Computed values

crystal	case	functional	remark	result
W(110)-(2×1)-O (θ = 1/2, 3-fold hollow sites)	surface W atom (bonded to 2 O and 10 W, and to O of the adsorbate; 1.1 Å below the adsorbate-free surface's top heavy atom) beside the adsorbed product of the step MeOH → OMe* + H* (MeOH dissociates at a bond to H), adsorbed at a surface density of 0.88 × 10¹⁴ per cm²	RPBE ΔSCF on r²SCAN+rVV10 geometries	its lab check passed, but had no case like this; the product may have lower forms	W 4f7/2 core-level binding energy relative to E_F (calibrated against one experimental peak) 31.90 eV; ΔE_B(W 4f7/2) relative to the substrate line 0.51 eV
amorphous Al2O3 film between (110)-oriented tungsten electrodes	W atom (bonded to 1 O at 2.12 Å and 10 W at 2.67 to 3.23 Å; in the electrode's outer plane) in a stack	LAK ΔSCF on r²SCAN geometries	atoms' shifts narrowly missed their lab check; one small model of the interface; the stack has a lower, rebuilt form	Fermi-level-referenced W 4f7/2 binding energy (calibrated with one measured line) 31.28 eV; W 4f binding energy shift relative to the average peak position in the electrode interior 0.10 eV